Calculated properties

When La2CoAgC [P4/mmm] is calculated with DFT-r2SCAN, the G is 38.5 GPa, the modulus of elasticity in tension is 100 GPa, the Poisson's ratio ν is 0.30, the mass per unit volume is 7.10 g/cm3, the bulk modulus under hydrostatic loading is 83.9 GPa and the universal anisotropy index A^U is 1.8.